Simulation summary

r2SCAN predicts that V_O with 2 added H near the a-Al$_2$O$_3$/a-SiO$_2$ interface (5.2 Å into the amorphous Al2O3 from interface 1) (remark: one site in one model; a nearby site is lower; a lower state of another sort isn't counted; includes a wider rearrangement of the stack; a lower structure may be missing; the passivant doesn't stay bonded at the defect; an unsure charge correction; not checked against measurements) has an energy gained by binding 2 separate interstitial H atoms from 2.1 Å into a-Al$_2$O$_3$ (positive if bound), E$_F$ at the top of the a-Al$_2$O$_3$ valence band of 0.98 eV.